Simulation summary

When Mg₃FeO₄ (Pm3̄m) is calculated with RPA@r²SCAN, the enthalpy of mixing ΔH_mix from the Fm3̄m end members FeO and MgO is 46.87 meV atom⁻¹.